First-principles data

Task: estimate the HSE06 result for substitutional nitrogen (N_O) near the interface in an amorphous HfO2-on-InGa3Zn2O8 stack, both layers amorphous (1.5 Å into the amorphous InGa3Zn2O8 from interface 1, at a site bonded to 2 Ga + 1 Hf) (remark: one site in one model; a metastable level; the glass itself may hold the carrier; a nearby site is lower; a lower state of another sort isn't counted; includes a wider rearrangement of the stack; not converged with the cell's size; an unsure charge correction; this method missed its lab check).
Answer: E(+3/+2) − EV, with EV of amorphous InGa3Zn2O8 2.78 eV, thermodynamic transition level (+3/+2), energy below the conduction band minimum of amorphous InGa3Zn2O8 0.08 eV, E(+3/+2) − EV, with EV of amorphous HfO2 2.26 eV and thermodynamic transition level (+3/+2), energy below the conduction band minimum of amorphous HfO2 3.29 eV